At the HSE06 level, triclinic C6H6CdN4O4 in P-1, No. 2 shows a calculated lowest direct bandgap of 3.62 eV and a calculated Eg^SOC of 3.57 eV.